Simulation summary

We ran DFT-PBEsol on a Pb-on-Al substitution in rhombohedral AlCu₂Co₂ (R-3m, No. 166) (1 out of 7) (remark: doubtful: the cells may be in different spin or electronic states, so their differences needn't come from the stated change) and found that its average DOS within approximately ±0.4 eV of the Fermi level is 0.901 states/eV per atom and its M_tot per cell is 13.91 μ_B.

We ran HSE06+D3(BJ) on triclinic WNbS₃Se (P1, No. 1) and found that its average DOS within approximately ±0.4 eV of the Fermi level is 0.284 states/eV per atom.